Calculated properties

Task: estimate the r2SCAN+rVV10//PBE0-D3(BJ) result for the gas-phase reaction Mo((CH3)3CN)2(N(CH3)2)2 → MoH((CH3)3CN)2(N(CH3)2) + CH3NCH2 (remark: not checked against measurements).
Answer: reaction enthalpy at 298 K 160.8 kJ/mol

Q: What does r2SCAN ΔSCF on r2SCAN+rVV10 geometries give for a surface Ga atom (bonded to 4 O; 4.7 Å below the adsorbate-free surface's top heavy atom) beside intact adsorbed TaCl5 on amorphous InGaZnO₄ with 6.9 OH groups/nm² (at a coverage of 0.86/nm²) (remark: its lab check passed, but had no case like this; one small patch, and a learned potential made the glass; the surface is metastable, as it has a lower form; at best metastable, as a reacted form is lower; a bond of the surface opens)?
A: The core-level Ga 2p3/2 binding-energy shift (relative to the substrate's own line) is -0.15 eV, the initial-state part of the Ga 2p3/2 shift (relative to the substrate's own line) is -0.24 eV and the final-state (screening) part of the Ga 2p3/2 shift (relative to the substrate's own line) is 0.09 eV.

Task: estimate the rev-vdW-DF2 result for the reaction Ni(dmap)* + O* → Ni(CH3N(CH3)CH2C(CH3)O)* + OH* on Ni(111) (dmap: 1-dimethylamino-2-propoxide) (remark: this method missed its lab check).
Answer: activation barrier from the separately adsorbed reactants 1.16 eV

Q: What does transition-state theory on HSE06-D3(BJ)//r2SCAN+rVV10 give for the reaction N-H* + SiH3(NiPr2) → N-SiH2(NiPr2)* + H2 (SiH3(NiPr2) = (diisopropylamino)silane) on amorphous Si₃N₄ with surface densities of 4.3 NH₂ and 4.3 NH per nm² (supercell area 1.16 nm², p_gas = 10 Pa) (remark: r2SCAN+rVV10 missed its lab check on sticking probabilities; a lower path may exist; its edge-sharing tetrahedra may be unusually reactive; one patch of a glass that a learned potential made; the slab has a lower form; with estimated vibrations)?
A: The log10 of the rate constant of the reaction from the adsorbed state in s⁻¹ (250 °C) is -1.1.

Q: What does rev-vdW-DF2//r2SCAN+rVV10 give for the reaction Ru(tmm)(CO)3 → Ru(tmm)(CO)2* + CO* (Ru(tmm)(CO)3 = tricarbonyl(trimethylenemethane)ruthenium) at a full inhibitor layer of benzenethiol (bound by PhSH → C6H5S* + ½ H2; 2.8 per nm²), less one molecule per cell, on bare (100) face of TiN (surface cell area 1.78 nm²) (remark: not checked against measurements; a spectator ligand has slipped on or left its metal; an unconfirmed saddle)?
A: The transition-state energy (relative to the separated reactants) is 0.58 eV and the shift of the transition-state energy by the inhibitor (inhibited less uninhibited surface, each at its best site) is 0.87 eV.

Q: What does r2SCAN+rVV10//rev-vdW-DF2 give for the formation of Hhfac* and OH* from hfac* and H₂O* on Rh(211) (Hhfac: hexafluoroacetylacetone (enol), hfac: hexafluoroacetylacetonate) (remark: not checked against measurements; the slab's lower magnetic state isn't used)?
A: The reaction energy (each species adsorbed separately) is -0.32 eV.

Q: What does DFT-r2SCAN give for magnesium- and titanium-codoped wurtzite AlN, with 25% and 25% of cation sites occupied, respectively (stress-free, Al₂₄Mg₁₂Ti₁₂N₄₈ SQS supercell, one configuration) (remark: not checked against measurements)?
A: The lattice constant a is 3.233 Å and the lattice constant c is 5.026 Å.

Task: estimate the harmonic transition-state theory on rev-vdW-DF2 result for the reaction PhEt* + O* → cyclo[C(CHCH3)CHCHCHCHCH]* + OH* on Mo(321) (PhEt: ethylbenzene) (remark: this method missed its lab check on barriers).
Answer: log10 of the forward rate constant in s⁻¹ (200 °C, per site at unit coverages) 1.4, log10 of the forward rate constant in s⁻¹ (300 °C, per site at unit coverages) 3.3, log10 of the forward rate constant in s⁻¹ (400 °C, per site at unit coverages) 4.7 and log10 of the backward rate constant in s⁻¹ (300 °C, per site at unit coverages) 1.7

Q: What does HSE06 on r2SCAN geometries give for an H atom (neighbours Zn at 1.70 Å (which has 3 O), In at 2.03 Å (5 O); nearest O at 2.49 and 2.59 Å; H at 1.84 Å) at an O vacancy holding two H (charge +1; as two H on metals; the missing O was bonded to 2 In and 2 Zn; nearest metals Zn at 1.8 Å, Zn at 2.4 Å, In at 2.5 Å, In at 2.6 Å and Zn at 2.7 Å) in a-In-Zn-O (cation ratio In:Zn = 1:3) (remark: a learned potential made the glass; the structure isn't a minimum in HSE06; this form is never the stable one in HSE06)?
A: The net s spin on the atom (in its PAW sphere) is 0.174 electrons.

Task: estimate the ωB97M-V//r2SCAN+rVV10 result for the etch reaction LaF3(s) + 3 Hhfac(g) → La(hfac)3(g) + 3 HF(g) of crystalline LaF₃ (P-3c1) (remark: only r2SCAN+rVV10 has a lab check's verdict).
Answer: overall reaction energy per atom removed 3.28 eV

Q: What does harmonic transition-state theory on optB88-vdW//rev-vdW-DF2 give for the reaction Ni(tmeda)Cl2* + Si* → Ni(tmeda)Cl* + SiCl* on Ni/Si-terminated NiSi(111) (tmeda: tetramethylethylenediamine) (remark: the same calculation in rev-vdW-DF2 missed its lab check on barriers; the surface itself rearranges; a much lower path may exist; only an estimate, as no saddle converged; further bonds break past the saddle)?
A: The log10 of the forward rate constant in s⁻¹ (200 °C, per site at unit coverages) is -2.6, the log10 of the forward rate constant in s⁻¹ (300 °C, per site at unit coverages) is 0.1, the log10 of the forward rate constant in s⁻¹ (400 °C, per site at unit coverages) is 2.1 and the log10 of the backward rate constant in s⁻¹ (300 °C, per site at unit coverages) is -12.5.

Task: estimate the DFT-r2SCAN result for Ca replacing Al in wurtzite AlN (P6₃mc, No. 186) (net spin moment: 2 μB for charge +1, 1 μB for charge 0) (remark: such values missed their lab check).
Answer: effective phonon energy (charge +1, along the +1/0 configuration coordinate) 38 meV, relaxation energy (charge 0, from the geometry of charge +1) 0.40 eV, Huang Rhys factor (charge 0, from the geometry of charge +1) 6.7, effective phonon energy (charge 0, along the +1/0 configuration coordinate) 42 meV and emission width at 0 K (electron capture at charge +1) 0.39 eV

Q: What does detailed balance with unit sticking on RPBE//rev-vdW-DF2 give for CH3I adsorbed on Ir(111) (remark: the same calculation in rev-vdW-DF2 missed its lab check on binding energies)?
A: The log10 of the desorption rate constant in s⁻¹ (200 °C) is 13.2, the log10 of the desorption rate constant in s⁻¹ (300 °C) is 13.5 and the log10 of the desorption rate constant in s⁻¹ (400 °C) is 13.7.

Task: estimate the r2SCAN+rVV10 result for Gd-doped polar orthorhombic Hf₀.₅Zr₀.₅O₂ (Pca2₁) with Gd on 6.25% of cation sites and charge-compensating vacancies on 1.56% of O sites ((111) film, biaxial strain ε = -2%, one quasi-random cation arrangement in a Hf₁₅Zr₁₅Gd₂O₆₃ cell).
Answer: volume per cation site 33.23 Å³, mean polar displacement of the anions from their fluorite sites 0.281 Å and mean in-plane stress (positive if tensile) -7.9 GPa

Task: estimate the HSE06 on r2SCAN geometries result for an O atom (bonded to 1 In, 1 Ga and 1 Zn; 2.84 Å from the defect) at interstitial H (charge -1; as a hydroxyl; nearest metals Ga at 2.5 Å, Zn at 2.8 Å, In at 2.9 Å, Ga at 3.0 Å and Zn at 3.3 Å) in amorphous In-Ga-Zn oxide (In:Ga:Zn = 1:1:2) (remark: such values missed their lab check; a learned potential made the glass; metals trap two of the electrons, and in HSE06 such forms are almost never as stable as charge +1; includes a lasting rearrangement of the glass).
Answer: quadrupole coupling C_Q of ¹⁷O 4.51 MHz

Task: estimate the r2SCAN+rVV10 result for polar orthorhombic (Pca21) Hf0.5Zr0.5O2 with Mg on 3.12% of the cation sites and compensating vacancies on 1.56% of the O sites ((111) film at -1% biaxial strain, one quasi-random Zr16Hf15MgO63 cell, single domain, axis 1 the long one and 3 along the polarization as counted from fluorite) (remark: not checked against measurements).
Answer: piezoelectric constant e33 -1.53 C/m², piezoelectric constant e31 -1.23 C/m², piezoelectric constant e32 -1.60 C/m², piezoelectric constant e15 -0.19 C/m² and piezoelectric constant e24 0.68 C/m²